Computed values

KScO2 (space group R-3m) by HSE → calculated energy gap 5.36 eV
BaIn<sub>3</sub>Pt (space group I4mm) by r²SCAN → calculated energy gap 0.00 eV